First-principles data

TASK on r2SCAN geometries predicts that Ti-substituted InGaZnO$_{4}$ (R3m, 25% of the Ga sublattice, 3.1×10²¹ cm⁻³) (periodically doped crystal, Ga and Zn segregated by layer, neutral dopants, cell held at the pristine r2SCAN size and shape, no spin-orbit interaction) (remark: the same calculation in HSE06 missed its lab check; the band is ill-defined, so it's taken as rigid; dopant states pin the Fermi level, so the carrier count is an estimate) has an E$_{F}$ − E$_{V}$ of 4.098 eV and an increase in the optical absorption threshold energy of 1.431 eV. TASK on r2SCAN geometries predicts that ZnO:Zr (P6_3mc, N_Zr = 5.9×10²⁰ cm⁻³, substitutional on 1.39% of the Zn sublattice) (periodically repeated neutral dopants, lattice constants fixed at the undoped r2SCAN values, no SOC) (remark: the same calculation in HSE06 missed its lab check) has an E$_{F}$ − E$_{V}$ of 3.144 eV, an increase in the optical absorption threshold energy of 1.220 eV, a conduction-electron optical mass m$_{opt}$ of 0.463 m_0 and an unscreened plasma energy ħω_p of 1.87 eV. r2SCAN predicts that Zn-site-doped ZnO (P63mc, [Zr]/([Zr]+[Zn]) = 2.78%, N_Zr = 1.2×10²¹ cm⁻³) (periodically repeated neutral dopants, lattice constants fixed at the undoped r2SCAN values, no SOC) (remark: the same calculation in HSE06 missed its lab check) has an E$_{F}$ − E$_{V}$ of 2.828 eV, an increase in the optical absorption threshold energy of 1.809 eV, a conduction-electron optical mass m$_{opt}$ of 0.575 m_0 and an unscreened plasma energy ħω_p of 2.38 eV. TASK on r2SCAN geometries predicts that diamond-cubic Si (Fd-3m) with 3.12% of its atoms replaced by Bi (1.5×10²¹ cm⁻³) (periodically repeated neutral dopants, lattice constants fixed at the undoped r2SCAN values, no SOC) (remark: the same calculation in HSE06 missed its lab check) has an E$_{F}$ − E$_{V}$ of 1.283 eV, a conduction-electron optical mass m$_{opt}$ of 0.352 m_0 and an unscreened plasma energy ħω_p of 2.46 eV. HSE06 on r2SCAN geometries predicts that InGaZnO4 (R3m) with F on 2.78% of the O sites (1.4×10²¹ cm⁻³) (crystal with Ga and Zn in separate layers, periodic array of neutral dopants, site beside 1 Ga and 3 Zn, at the undoped r2SCAN lattice, site symmetry m, no spin-orbit coupling) (remark: this method missed its lab check; another form is close in energy, and other methods may prefer it) has an E$_{F}$ − E$_{V}$ of 4.256 eV, an increase in the optical absorption threshold energy of 1.273 eV, a conduction-electron optical mass m$_{opt}$ of 0.444 m_0 and an unscreened plasma energy ħω_p of 2.06 eV. r2SCAN predicts that SnO2 (P42/mnm) with Br on 3.12% of the O sites (1.7×10²¹ cm⁻³) (periodic array of neutral dopants, at the undoped r2SCAN lattice, site symmetry m, no spin-orbit coupling) (remark: the same calculation in HSE06 missed its lab check; another form is close in energy, and other methods may prefer it) has an E$_{F}$ − E$_{V}$ of 3.332 eV, an increase in the optical absorption threshold energy of 1.782 eV, a conduction-electron optical mass m$_{opt}$ of 0.473 m_0 and an unscreened plasma energy ħω_p of 2.24 eV. TASK on r2SCAN geometries predicts that InGaZnO$_{4}$ (R3m) doped with silicon to 7.7×10²⁰ atoms/cm³ (6.25% of the indium sites) (periodically doped crystal, Ga and Zn segregated by layer, neutral dopants, cell held at the pristine r2SCAN size and shape, no spin-orbit interaction) (remark: the same calculation in HSE06 missed its lab check) has an E$_{F}$ − E$_{V}$ of 3.480 eV, an increase in the optical absorption threshold energy of 0.811 eV, a conduction-electron optical mass m$_{opt}$ of 0.406 m_0 and an unscreened plasma energy ħω_p of 1.61 eV. TASK on r2SCAN geometries gives InGaZnO4 (R3m) with Sn on 4% of the Ga sites (4.9×10²⁰ cm⁻³) (crystal with Ga and Zn in separate layers, periodic array of neutral dopants, at the undoped r2SCAN lattice, no spin-orbit coupling) (remark: the same calculation in HSE06 missed its lab check) an E$_{F}$ − E$_{V}$ of 3.254 eV, an increase in the optical absorption threshold energy of 0.592 eV, a conduction-electron optical mass m$_{opt}$ of 0.373 m_0 and an unscreened plasma energy ħω_p of 1.35 eV. HSE06 on r2SCAN geometries predicts that Ge-substituted InGaZnO$_{4}$ (R3m, 11.1% of the Ga sublattice, 1.4×10²¹ cm⁻³) (periodically doped crystal, Ga and Zn segregated by layer, neutral dopants, cell held at the pristine r2SCAN size and shape, no spin-orbit interaction) (remark: this method missed its lab check) has an E$_{F}$ − E$_{V}$ of 4.156 eV, an increase in the optical absorption threshold energy of 1.174 eV, a conduction-electron optical mass m$_{opt}$ of 0.441 m_0 and an unscreened plasma energy ħω_p of 2.07 eV. r2SCAN gives monoclinic Ga$_{2}$O$_{3}$ (β phase, C2/m) with a substitutional Ti density of 9.5×10²⁰/cm³ (2.5% of the Ga lattice sites) (charge-neutral periodic doping, site bonded to 6 oxygen atoms, cell fixed to the undoped r2SCAN lattice, no spin-orbit interaction) (remark: the same calculation in HSE06 missed its lab check; dopant states pin the Fermi level, so the carrier count is an estimate) an E$_{F}$ − E$_{V}$ of 3.382 eV and an increase in the optical absorption threshold energy of 0.419 eV. HSE06 on r2SCAN geometries predicts that In2O3 (Ia-3) with Si on 6.25% of the In sites (1.9×10²¹ cm⁻³) (periodic array of neutral dopants, site beside 6 O, at the undoped r2SCAN lattice, site symmetry -3, no spin-orbit coupling) (remark: this method missed its lab check; another form is close in energy, and other methods may prefer it) has an E$_{F}$ − E$_{V}$ of 4.041 eV, an increase in the optical absorption threshold energy of 1.480 eV, a conduction-electron optical mass m$_{opt}$ of 0.441 m_0 and an unscreened plasma energy ħω_p of 2.44 eV. HSE06 on r2SCAN geometries gives GaN (P63mc) with O on 6.25% of the N sites (2.7×10²¹ cm⁻³) (periodic array of neutral dopants, at the undoped r2SCAN lattice, no spin-orbit coupling) (remark: this method missed its lab check; the Fermi level is uncertain) an E$_{F}$ − E$_{V}$ of 4.557 eV and an increase in the optical absorption threshold energy of 1.697 eV.